Simulation summary

Crystal & Symmetry & System & Functional & Remark & Result \\
\hline
loss of CH$_3$CH(CH$_2$)CH$_3$ from adsorbed Al(CH$_3$CH(CH$_2$)CH$_3$)(CH$_3$O), giving Al(CH$_3$O)* + CH$_3$CH(CH$_2$)CH$_3$* on Al-terminated D023-ZrAl$_3$(110) & - & - & r2SCAN+rVV10//rev-vdW-DF2 & this method puts whole depositions too far uphill & reaction energy (each species adsorbed separately) 0.77 eV \\
Al-terminated γ-TiAl(110) slab with S in a subsurface interstitial position & - & indices of the four-atom cell, 1.5 S atoms/nm², most stable site 2.15 to 5 Å deep & rev-vdW-DF2 & metastable, as a structure with a displaced host atom lies lower & height of S above the clean surface's top atoms -5.41 Å; distance from S to the nearest Ti 2.24 Å; distance from S to the nearest Al 2.30 Å; Bader charge of S -1.99 e \\
Y on Zr's site in amorphous Ru50Zr50 & - & mean over sites & RPBE on r2SCAN geometries & not checked against measurements; a learned potential made the glass; only 1 site gave a value; sites were chosen for an easy hop of the host's atom & binding energy to a neighbouring Zr vacancy (positive if they attract) 0.31 eV \\
(101) surface of α-cristobalite SiO$_2$ with 4.9 Q³ silanols/nm² & - & band of the O-H stretch of OH bonded to Ta (3 modes per cell) at the reacting site before the step Ta-O-H* + HfCl4 → Ta-O-HfCl3* + HCl (earlier: TaCl5 binds at O-H and loses Cl as HCl, then H2O replaces the grafted group's Cl with OH, releasing HCl (four times)), 1.6 nm² cell & r2SCAN+rVV10 & such values missed their lab check in r2SCAN+rVV10 & harmonic wavenumber of the band's lowest mode 3796 cm-1; harmonic wavenumber of the band's highest mode 3836 cm-1; harmonic wavenumber (as seen by a field normal to the surface) 3824 cm-1; harmonic wavenumber (as seen by a field parallel to the surface) 3819 cm-1 \\
reaction HI* → H* + I* on Mo(110) precovered with 1.1 PhMe per nm² & - & 1.75 nm² cell & optB88-vdW//rev-vdW-DF2 & the same calculation in rev-vdW-DF2 missed its lab check on clean surfaces' barriers; any barrier to entering the layer is left out & energy of the transition state relative to the gas-phase reactant -0.79 eV \\
the reaction CCH2CCHCHCC* → CCHCHCC* + CH2C* on Ir(100) & - & - & harmonic transition-state theory on optB88-vdW//rev-vdW-DF2 & the same calculation in rev-vdW-DF2 missed its lab check on barriers; the barrier may be too low, as DFT didn't follow the whole path & log10 of the forward rate constant in s⁻¹ (200 °C) 2.7; log10 of the forward rate constant in s⁻¹ (300 °C) 4.7; log10 of the forward rate constant in s⁻¹ (400 °C) 6.1; log10 of the backward rate constant in s⁻¹ (300 °C, per site at unit coverages) 6.0 \\
bare In0.5Ga0.5As(110) & - & etch step CHF3(g) → CHF2 (on 1 As) + F (on 1 Ga) (CHF3 breaking its C-F bond), 1.46 nm² cell & transition-state theory on r2SCAN+rVV10 & not checked against measurements; the alloy is an ordered stand-in & log10 of the rate of crossing the barrier in s⁻¹ (from the gas at 1 Torr, per free site, 25 °C) -12.6; log10 of the rate of crossing the barrier in s⁻¹ (from the gas at 1 Torr, per free site, 250 °C) -6.5; log10 of the rate of crossing the barrier in s⁻¹ (from the gas at 1 Torr, per free site, 600 °C) -3.0; log10 of the rate constant of crossing the barrier in s⁻¹ (from the adsorbed state, 25 °C) -6.8; log10 of the rate constant of crossing the barrier in s⁻¹ (from the adsorbed state, 250 °C) 1.1; log10 of the rate constant of crossing the barrier in s⁻¹ (from the adsorbed state, 600 °C) 5.4 \\
bare Ge(100), with buckled dimers (p(2×2)) & - & C atom (bonded to H, 2 C and Hf; one of 5 alike) of intact adsorbed HfCp(NMe2)3, coverage 0.78 per nm² & HSE06 ΔSCF on r2SCAN+rVV10 geometries & its lab check passed, but had no case like this; partly dissociated, with a bond stretched by over 18%; less sure, as electrons probably drifted into a level that the hole pulls down & core-level C 1s binding energy (from the vacuum level of the adsorbate-free surface, calibrated to one measured line) 290.21 eV \\
Cp/Rh(100) & - & 1.82 nm² cell & rev-vdW-DF2 & at best metastable in rev-vdW-DF2; a forced packing, past saturation & work function (4.4 per nm²) 4.09 eV; mean Bader charge per adsorbate (4.4 per nm²) -0.27 e \\
Nb single atom + V_Se(top) in free-standing InSe monolayer & - & where it lands from above & r2SCAN+rVV10 & this method missed its lab check & height above the sheet's mid-plane 3.11 Å \\
amorphous oxide of In and Zn in the atomic ratio 5:1 & - & O atom (bonded to 2 In and 2 Zn; 3.95 Å from the defect) at interstitial H (charge +1; as a hydroxyl; nearest metals In at 2.6 Å, In at 2.6 Å, In at 2.6 Å, In at 2.8 Å and Zn at 2.8 Å) & LAK on r2SCAN geometries & such values missed their lab check; a learned potential made the glass; includes a lasting rearrangement of the glass; the sign means little, as η is near 1 & quadrupole coupling C_Q of ¹⁷O 2.31 MHz \\
α-Al$_2$O$_3$ & - & Mg–Ga complex (Mg$_{Al}$–Ga$_{Al}$), charge +2, spin 3/2, about C1 symmetry, nucleus: O with 3 Al at 1.90 to 1.99 Å, 2.69 Å from the atom with the most spin, the lower in isotropic coupling's size of 2 such & r2SCAN on HSE06 geometries & in a test radical the isotropic part was over 25% off the all-electron value & isotropic ¹⁷O hyperfine coupling a -31.6 MHz; axial ¹⁷O hyperfine coupling b (A∥ = a + 2b) -36.6 MHz \\
the gas-phase ion-pair formation e⁻ + PtF(acac) → PtF⁻ + acac⁺ (rearranged) + e⁻ & - & acac: acetylacetonato & r2SCAN-D4//ωB97X-D3(BJ) & not checked against measurements & thermochemical threshold energy at 0 K 10.07 eV \\
aqueous cleavage of the Ti-N bond of Ti(OH)3-NHTi(OH)3 (a cluster model of the oxidised surface of a nitride of Ti) by NH2OH (by its O) & - & 3 further explicit waters, etchant at 1 mol/L, a path on which the metal first binds the new group & ωB97M-V/SMD//B3LYP-D4 & this method missed its lab check; includes the metal's uptake of water; the metal may hold too few waters; forms with a further bridge, which can be much lower, were left out & Gibbs energy of the reactant complex relative to the separated reactants (25 °C) -26.1 kJ/mol; Gibbs energy of the first transition state relative to the separated reactants (Ti-O forms and H transfer, 25 °C) -16.8 kJ/mol; Gibbs energy of the intermediate relative to the separated reactants (with the bond whole and a new group other than water on the metal, 25 °C) -36.9 kJ/mol \\
the aqueous cleavage of the Al-O bond of AlCl2(H2O)-OAl(OH)2(H2O) (a cluster model of Al2O3) by H3PO4 & - & 3 further explicit waters, etchant at 1 mol/L, a path on which the metal first binds the new group & PBE0-D3(BJ)/SMD//B3LYP-D4 & this method missed its lab check; includes the metal's uptake of water; the metal may hold too few waters; forms with a further bridge, which can be much lower, were left out & Gibbs energy of the reactant complex relative to the separated reactants (25 °C) -38.3 kJ/mol; Gibbs energy of the first transition state relative to the separated reactants (Al-O forms, 25 °C) -11.2 kJ/mol; Gibbs energy of the intermediate relative to the separated reactants (with the bond whole and a new group other than water on the metal, 25 °C) -46.1 kJ/mol; Gibbs energy of the second transition state relative to the separated reactants (Al-O breaks, 25 °C) -10.2 kJ/mol; Gibbs energy of the product complex relative to the separated reactants (25 °C) -44.6 kJ/mol \\
the aqueous cleavage of the Si-O bond of Si(OSiH3)(OH)2-OH (a cluster model of SiO2) by acid hydrolysis with H3O⁺ & - & 3 further explicit waters, etchant at 1 mol/L, associative path & PBE0-D3(BJ)/SMD//B3LYP-D4 & this method missed its lab check; probably too high, as the hydronium must stay beside the bond & Gibbs energy of the reactant complex relative to the separated reactants (25 °C) 21.2 kJ/mol; Gibbs energy of the first transition state relative to the separated reactants (Si-O forms and H transfer, 25 °C) 68.9 kJ/mol; Gibbs energy of the intermediate relative to the separated reactants (adduct, 25 °C) 62.9 kJ/mol; Gibbs energy of the second transition state relative to the separated reactants (Si-O breaks and H transfer, 25 °C) 69.9 kJ/mol; Gibbs energy of the product complex relative to the separated reactants (25 °C) 22.7 kJ/mol \\
Si$_3$H$_8$* → SiH$_3$SiHSiH$_3$* + H* on I-precovered, Si-terminated NbSi$_2$(10$\bar{1}$2) (5.2 I/nm²) & - & 1.53 nm² cell & r2SCAN+rVV10//rev-vdW-DF2 & the same calculation in rev-vdW-DF2 missed its lab check on clean surfaces' barriers; the layer rearranges into a higher form than its reference, and a lower one may exist; it binds differently on the clean surface & energy of the transition state less that on the clean surface, both relative to the gas 1.31 eV \\
the reaction SiF2I* → SiF2* + I* on Si/Ti-terminated Ti5Si3(0001) & - & - & r2SCAN+rVV10//rev-vdW-DF2 & not checked against measurements; run without spin, with rev-vdW-DF2's change with spin added; the program warned about an electronic state & reaction energy (each species adsorbed separately) -1.36 eV \\
TiN(111), with a full layer of NH in the places of the next N & - & N atom (in C7H13N2Ti; bonded to 2 H and Ti; accepting an H bond from N, donating an H bond to N) of the adsorbed product of the step N-Ti(C5H5)(NMe2)2* + NH3 → N-Ti(C5H5)(NH2)(NMe2)* + HNMe2 (earlier: TiCp(NMe2)3 binds at N-H and loses NMe2 as HNMe2), coverage 1.08 per nm² & r2SCAN ΔSCF on r2SCAN+rVV10 geometries & its lab check passed, but had no case like this; an idealized termination; the product may have lower forms & initial-state part of the N 1s shift (relative to the substrate's own line) -0.34 eV \\
InGaZnO$_4$ & P2/m & Li–Al complex (Li$_{Zn}$–Al$_{Zn}$), with its cations ordered, net spin 1 μB at charge +1 and 0 μB at charge 0 & HSE06 & - & mass-weighted displacement ΔQ between the charge states (+1/0) 4.20 amu^½ Å; largest displacement of an atom between the charge states (+1/0) 0.32 Å \\
amorphous phase of GeO$_2$ & - & reaction Ge-O + HCl → Ge-Cl + H-O of one molecule with one Ge-O bond, at one 1.74 Å bond picked for a low product, with the attacked Ge bonded to 4 O, and the leaving O to 2 Ge at an angle of 136° to the bond & PBE0-D3(BJ) on r2SCAN+rVV10 geometries & not checked against measurements; a learned potential made the glass & energy of the molecule beside the bond before it reacts (relative to the free gas and the empty glass) -0.44 eV \\
HCN_ads → CH_ads + N_ads on aluminum-terminated NiAl(100) & - & - & harmonic transition-state theory on rev-vdW-DF2 & this method missed its lab check on barriers & log10 of the forward rate constant in s⁻¹ (200 °C) -0.7; log10 of the forward rate constant in s⁻¹ (300 °C) 1.8; log10 of the forward rate constant in s⁻¹ (400 °C) 3.5; log10 of the backward rate constant in s⁻¹ (300 °C, per site at unit coverages) -5.9; log10 of the reaction probability per collision from the gas (300 °C) 0.0 \\
SiO$_2$/GaN stack with interfaces on the polar GaN faces & - & N atom (bonded to 1 Si at 1.77 Å and 3 Ga at 1.98 to 2.04 Å; bonded to the added Si; 1.4 Å into the GaN from the interface at the Ga face (0001) of GaN) at a Ga dangling bond (backed by three N) with Si in place of the Ga (charge +1; spin moment 1 μB; 0.8 Å into the GaN from the interface at the Ga face (0001) of GaN) in a stack & HSE06 ΔSCF & atoms' shifts narrowly missed their lab check; one small model of the interface; the mean of any spin-split line & core-level N 1s binding-energy shift (relative to the mean line inside the GaN without the defect) 0.65 eV \\
LuPdGe & Imm2 & r2SCAN structure, axes a < c < b & HSE06 + Boltzmann transport with a constant relaxation time & the same calculation in r2SCAN missed its lab check on Hall coefficients for a constant mean free path; so anisotropic that a polycrystal's value can lie far from the mean & ordinary weak-field Hall coefficient at 295 K (negative if electron-like) (field along a) 6.13 ×10⁻¹⁰ m³/C; ordinary weak-field Hall coefficient at 295 K (negative if electron-like) (field along b) 14.4 ×10⁻¹⁰ m³/C; ordinary weak-field Hall coefficient at 295 K (negative if electron-like) (field along c) 8.74 ×10⁻¹⁰ m³/C; ordinary weak-field Hall coefficient at 295 K (negative if electron-like) (averaged over directions) 9.77 ×10⁻¹⁰ m³/C \\